Simulation summary

When N2H4* dissociation to NH2NH* + H* on CO/Ir(111) with 7.8 CO species/nm² (slab cell with a surface area of 1.03 nm²) is calculated with harmonic transition-state theory on optB88-vdW//rev-vdW-DF2 (remark: the same calculation in rev-vdW-DF2 missed its lab check on clean surfaces' barriers; the layer rearranges into a higher form than its reference, and a lower one may exist), the log10 of the forward rate constant in s⁻¹ (200 °C) is 6.1, the log10 of the forward rate constant in s⁻¹ (300 °C) is 7.4, the log10 of the forward rate constant in s⁻¹ (400 °C) is 8.2 and the log10 of the backward rate constant in s⁻¹ (300 °C, per site at unit coverages) is 5.8.